Simulation summary

a-In–Ga–Zn–O with cation ratio In:Ga:Zn = 10:1:1, In atom (neighbours O at 2.11, 2.18, 2.28, 2.31, 2.35, 2.43 and 2.58 Å; nearest metal In at 3.03 Å; 4.6 Å from the defect) at an O vacancy (charge +1; the missing O was bonded to 2 In and 1 Ga; nearest metals In at 1.8 Å, In at 2.2 Å, Ga at 2.8 Å, In at 3.2 Å and In at 3.5 Å)
functional: HSE06 on r2SCAN geometries
remark: not checked against measurements; a learned potential made the glass; it may ionize in a larger cell; this method's Ga and In couplings were 30 to 70% too small in two measured radicals; the isotropic part lacks core polarization; this form is never the stable one in HSE06
isotropic hyperfine constant A_iso of ¹¹⁵In: 65.4 MHz
smallest-magnitude principal value of the ¹¹⁵In hyperfine tensor: 64.8 MHz
¹¹⁵In A-tensor principal value (middle by absolute value): 65.2 MHz
principal hyperfine parameter Aii of ¹¹⁵In (largest in magnitude): 66.3 MHz

a-In–Ga–Zn–O with cation ratio In:Ga:Zn = 4:2:3, In atom (neighbours O at 2.07, 2.12 and 2.20 Å; H at 1.91 Å; nearest metal Zn at 2.66 Å; 1.9 Å from the defect) with the most spin in its sphere at an O vacancy holding one H (charge 0; as H on metal; the missing O was bonded to 2 In and 1 Zn; nearest metals Zn at 1.9 Å, In at 1.9 Å, In at 2.9 Å, In at 2.9 Å and Ga at 3.2 Å)
functional: HSE06 on r2SCAN geometries
remark: not checked against measurements; a learned potential made the glass; this method's Ga and In couplings were 30 to 70% too small in two measured radicals; the isotropic part lacks core polarization; this form is never the stable one in HSE06
isotropic hyperfine constant A_iso of ¹¹⁵In: 3005 MHz
smallest-magnitude principal value of the ¹¹⁵In hyperfine tensor: 2897 MHz
¹¹⁵In A-tensor principal value (middle by absolute value): 2910 MHz
principal hyperfine parameter Aii of ¹¹⁵In (largest in magnitude): 3209 MHz

amorphous In-Ga-Zn oxide (In:Ga:Zn = 3:2:1), metal with the most spin at an O vacancy holding one H (charge 0; with one electron trapped on metals)
functional: r2SCAN
remark: not checked against measurements; a learned potential made the glass; this method's Ga and In couplings were 30 to 70% too small in two measured radicals; the isotropic part lacks core polarization; such forms are almost never the stable ones; most sites may ionize in a larger cell; some sites have a separate and much higher structure than the next lower charge's
isotropic hyperfine coupling constant of ¹¹⁵In, mean over 8 sites where the atom is In: 3005 MHz
¹¹⁵In isotropic hyperfine parameter a_iso (lower end of the range over 8 sites where that metal is In): 1551 MHz
¹¹⁵In isotropic hyperfine parameter a_iso (upper end of the range over 8 sites where that metal is In): 5119 MHz
variation (1σ) of the isotropic hyperfine coupling constant of the ¹¹⁵In nucleus over 8 sites where that metal is In: 1262 MHz

a-In–Ga–Zn–O with cation ratio In:Ga:Zn = 2:3:1, In atom (neighbours O at 2.07, 2.08, 2.09, 2.24, 2.25 and 2.41 Å; nearest metal Ga at 3.09 Å; 7.07 Å from the defect) at an O vacancy holding one H (charge 0; as H on metal; the missing O was bonded to 1 In and 2 Ga; nearest metals Ga at 1.7 Å, In at 2.2 Å, Ga at 2.4 Å, Ga at 3.4 Å and Ga at 3.8 Å)
functional: HSE06 on r2SCAN geometries
remark: not checked against measurements; a learned potential made the glass; this method's Ga and In couplings were 30 to 70% too small in two measured radicals; the isotropic part lacks core polarization; this form is never the stable one in HSE06
isotropic hyperfine constant A_iso of ¹¹⁵In: 60.2 MHz
smallest-magnitude principal value of the ¹¹⁵In hyperfine tensor: 55.9 MHz
¹¹⁵In A-tensor principal value (middle by absolute value): 56.7 MHz
principal hyperfine parameter Aii of ¹¹⁵In (largest in magnitude): 68.1 MHz

a-In–Ga–Zn–O with cation ratio In:Ga:Zn = 4:1:1, In atom (neighbours O at 2.07, 2.08, 2.12, 2.24 and 2.34 Å; nearest metal Zn at 3.00 Å; 2.47 Å from the defect) at an O vacancy with one H 3.5 Å away (charge 0; as H on metal; the missing O was bonded to 2 In, 1 Ga and 1 Zn; the metals nearest to the vacant site are Zn at 1.9 Å, In at 1.9 Å, Zn at 2.7 Å, In at 2.7 Å and In at 3.5 Å)
functional: HSE06 on r2SCAN geometries
remark: not checked against measurements; a learned potential made the glass; it may ionize in a larger cell; this method's Ga and In couplings were 30 to 70% too small in two measured radicals; the isotropic part lacks core polarization; this form is never the stable one in HSE06
isotropic hyperfine constant A_iso of ¹¹⁵In: 44.6 MHz
smallest-magnitude principal value of the ¹¹⁵In hyperfine tensor: 40.7 MHz
¹¹⁵In A-tensor principal value (middle by absolute value): 41.5 MHz
principal hyperfine parameter Aii of ¹¹⁵In (largest in magnitude): 51.5 MHz

a-In–Ga–Zn–O with cation ratio In:Ga:Zn = 5:1:6, In atom (neighbours O at 2.04, 2.08, 2.14, 2.20 and 2.27 Å; nearest metal Zn at 3.19 Å; 5.29 Å from the defect) at an O vacancy (charge +1; the missing O was bonded to 2 In and 2 Zn; nearest metals Zn at 2.1 Å, In at 2.1 Å, Zn at 2.2 Å, In at 2.3 Å and Ga at 3.7 Å)
functional: LAK on r2SCAN geometries
remark: not checked against measurements; a learned potential made the glass; the structure isn't a minimum in HSE06; it may ionize in a larger cell; the isotropic part lacks core polarization; this form is never the stable one in HSE06
isotropic hyperfine constant A_iso of ¹¹⁵In: 80.0 MHz
smallest-magnitude principal value of the ¹¹⁵In hyperfine tensor: 78.0 MHz
¹¹⁵In A-tensor principal value (middle by absolute value): 78.0 MHz
principal hyperfine parameter Aii of ¹¹⁵In (largest in magnitude): 82.0 MHz

amorphous In-Ga-Zn oxide (In:Ga:Zn = 3:1:1), In atom (neighbours O at 2.10, 2.10, 2.12, 2.22 and 2.26 Å; nearest metal Zn at 3.04 Å; 5.07 Å from the defect) at an O vacancy with one H 2.9 Å away (charge 0; as H on metal; the missing O was bonded to 2 In, 1 Ga and 1 Zn; the metals nearest to the vacant site are Ga at 1.6 Å, In at 2.2 Å, In at 2.3 Å, Zn at 2.4 Å and Ga at 3.2 Å)
functional: r2SCAN
remark: not checked against measurements; a learned potential made the glass; the structure isn't a minimum in HSE06; it may ionize in a larger cell; this method's Ga and In couplings were 30 to 70% too small in two measured radicals; the isotropic part lacks core polarization; this form is never the stable one in HSE06
isotropic hyperfine constant A_iso of ¹¹⁵In: 52.3 MHz
smallest-magnitude principal value of the ¹¹⁵In hyperfine tensor: 51.7 MHz
¹¹⁵In A-tensor principal value (middle by absolute value): 51.8 MHz
principal hyperfine parameter Aii of ¹¹⁵In (largest in magnitude): 53.4 MHz

a-In–Ga–Zn–O with cation ratio In:Ga:Zn = 3:1:2, In atom (neighbours O at 2.12, 2.12, 2.15 and 2.29 Å; H at 2.05 Å; nearest metal Zn at 3.21 Å; 2.05 Å from the defect) at an O vacancy with one H 2.2 Å away (charge 0; as H on metal; the missing O was bonded to 2 In and 1 Ga; the metals nearest to the vacant site are Ga at 1.7 Å, In at 2.0 Å, In at 2.4 Å, Ga at 3.4 Å and Zn at 3.5 Å)
functional: r2SCAN
remark: not checked against measurements; a learned potential made the glass; this method's Ga and In couplings were 30 to 70% too small in two measured radicals; the isotropic part lacks core polarization; this form is never the stable one in HSE06
isotropic hyperfine constant A_iso of ¹¹⁵In: 238 MHz
smallest-magnitude principal value of the ¹¹⁵In hyperfine tensor: 213 MHz
¹¹⁵In A-tensor principal value (middle by absolute value): 219 MHz
principal hyperfine parameter Aii of ¹¹⁵In (largest in magnitude): 281 MHz

amorphous In-Zn-O with In:Zn = 5:1, In atom (neighbours O at 2.02, 2.05, 2.10 and 2.13 Å; H at 2.25 Å; nearest metal Zn at 2.97 Å; 2.25 Å from the defect) at an O vacancy with one H 2.5 Å away (charge 0; as H on metal; the missing O was bonded to 3 In and 1 Zn; the metals nearest to the vacant site are In at 2.0 Å, In at 2.4 Å, In at 2.5 Å, In at 2.5 Å and Zn at 3.7 Å)
functional: HSE06 on r2SCAN geometries
remark: not checked against measurements; a learned potential made the glass; it may ionize in a larger cell; this method's Ga and In couplings were 30 to 70% too small in two measured radicals; the isotropic part lacks core polarization; this form is never the stable one in HSE06
isotropic hyperfine constant A_iso of ¹¹⁵In: 66.0 MHz
smallest-magnitude principal value of the ¹¹⁵In hyperfine tensor: 59.8 MHz
¹¹⁵In A-tensor principal value (middle by absolute value): 59.8 MHz
principal hyperfine parameter Aii of ¹¹⁵In (largest in magnitude): 78.3 MHz

amorphous In-Zn-O with In:Zn = 1:5, In atom (neighbours O at 2.13, 2.14, 2.15 and 2.20 Å; nearest metal Zn at 2.98 Å; 2.73 Å from the defect) with the most spin in its sphere at an O vacancy holding one H (charge 0; as H on metal; the missing O was bonded to 1 In and 3 Zn; nearest metals Zn at 1.9 Å, Zn at 2.2 Å, Zn at 2.2 Å, In at 2.7 Å and Zn at 3.1 Å)
functional: HSE06 on r2SCAN geometries
remark: not checked against measurements; a learned potential made the glass; it may ionize in a larger cell; this method's Ga and In couplings were 30 to 70% too small in two measured radicals; the isotropic part lacks core polarization; this form is never the stable one in HSE06
isotropic hyperfine constant A_iso of ¹¹⁵In: 2645 MHz
smallest-magnitude principal value of the ¹¹⁵In hyperfine tensor: 2573 MHz
¹¹⁵In A-tensor principal value (middle by absolute value): 2574 MHz
principal hyperfine parameter Aii of ¹¹⁵In (largest in magnitude): 2788 MHz

amorphous In-Ga-O with In:Ga = 1:2, In atom (neighbours O at 2.19, 2.21, 2.22, 2.24, 2.26 and 2.45 Å; nearest metal Ga at 3.10 Å; 7.64 Å from the defect) at an O vacancy holding one H (charge 0; as H on metal; the missing O was bonded to 4 In; nearest metals In at 2.0 Å, In at 2.3 Å, In at 2.4 Å, Ga at 3.4 Å and Ga at 3.6 Å)
functional: LAK on r2SCAN geometries
remark: not checked against measurements; a learned potential made the glass; it may ionize in a larger cell; the isotropic part lacks core polarization; this form is never the stable one in HSE06
isotropic hyperfine constant A_iso of ¹¹⁵In: 234 MHz
smallest-magnitude principal value of the ¹¹⁵In hyperfine tensor: 233 MHz
¹¹⁵In A-tensor principal value (middle by absolute value): 234 MHz
principal hyperfine parameter Aii of ¹¹⁵In (largest in magnitude): 235 MHz

low-density a-InGaZnO4 model with ρ = 5.24 g·cm⁻³, In atom (neighbours O at 2.05, 2.14 and 2.16 Å; H at 1.91 Å; nearest metal Zn at 2.81 Å; 1.48 Å from the defect) at an O vacancy holding one H (charge 0; as H on metal; the missing O was bonded to 1 In, 1 Ga and 1 Zn; nearest metals In at 1.5 Å, Ga at 1.8 Å, Zn at 2.2 Å, Zn at 3.4 Å and Zn at 3.5 Å)
functional: LAK on r2SCAN geometries
remark: not checked against measurements; a learned potential made the glass; the isotropic part lacks core polarization; this form is never the stable one in HSE06
isotropic hyperfine constant A_iso of ¹¹⁵In: 667 MHz
smallest-magnitude principal value of the ¹¹⁵In hyperfine tensor: 603 MHz
¹¹⁵In A-tensor principal value (middle by absolute value): 619 MHz
principal hyperfine parameter Aii of ¹¹⁵In (largest in magnitude): 779 MHz

amorphous In-Ga-O with In:Ga = 1:5, In atom (neighbours O at 2.09, 2.10, 2.11 and 2.54 Å; nearest metal Ga at 3.17 Å; 1.84 Å from the defect) with the most spin in its sphere at an O vacancy with one H 3.9 Å away (charge 0; as H on metal; the missing O was bonded to 1 In and 2 Ga; the metals nearest to the vacant site are Ga at 1.8 Å, In at 1.8 Å, Ga at 2.3 Å, In at 3.3 Å and Ga at 3.5 Å)
functional: r2SCAN
remark: not checked against measurements; a learned potential made the glass; this method's Ga and In couplings were 30 to 70% too small in two measured radicals; the isotropic part lacks core polarization; this form is never the stable one in HSE06
isotropic hyperfine constant A_iso of ¹¹⁵In: 2754 MHz
smallest-magnitude principal value of the ¹¹⁵In hyperfine tensor: 2682 MHz
¹¹⁵In A-tensor principal value (middle by absolute value): 2683 MHz
principal hyperfine parameter Aii of ¹¹⁵In (largest in magnitude): 2898 MHz

amorphous In-Ga-Zn oxide (In:Ga:Zn = 2:1:2), In atom (neighbours O at 2.07, 2.10 and 2.14 Å; nearest metal Zn at 3.24 Å; 1.65 Å from the defect) with the most spin in its sphere at an O vacancy with one H 3.3 Å away (charge 0; as H on metal; the missing O was bonded to 1 In, 1 Ga and 1 Zn; the metals nearest to the vacant site are In at 1.7 Å, Zn at 2.1 Å, In at 2.2 Å, Ga at 3.4 Å and In at 3.5 Å)
functional: r2SCAN
remark: not checked against measurements; a learned potential made the glass; this method's Ga and In couplings were 30 to 70% too small in two measured radicals; the isotropic part lacks core polarization; this form is never the stable one in HSE06
isotropic hyperfine constant A_iso of ¹¹⁵In: 4055 MHz
smallest-magnitude principal value of the ¹¹⁵In hyperfine tensor: 3958 MHz
¹¹⁵In A-tensor principal value (middle by absolute value): 3963 MHz
principal hyperfine parameter Aii of ¹¹⁵In (largest in magnitude): 4243 MHz

amorphous In-Ga-O with In:Ga = 1:1, In atom (neighbours O at 2.13, 2.17, 2.25 and 2.34 Å; nearest metal Ga at 3.32 Å; 3.38 Å from the defect) with the most spin in its sphere at an O vacancy holding one H (charge 0; as H on metal; the missing O was bonded to 1 In and 2 Ga; nearest metals In at 2.1 Å, Ga at 2.1 Å, Ga at 2.2 Å, Ga at 3.1 Å and In at 3.4 Å)
functional: LAK on r2SCAN geometries
remark: not checked against measurements; a learned potential made the glass; the isotropic part lacks core polarization; this form is never the stable one in HSE06
isotropic hyperfine constant A_iso of ¹¹⁵In: 6119 MHz
smallest-magnitude principal value of the ¹¹⁵In hyperfine tensor: 6024 MHz
¹¹⁵In A-tensor principal value (middle by absolute value): 6031 MHz
principal hyperfine parameter Aii of ¹¹⁵In (largest in magnitude): 6301 MHz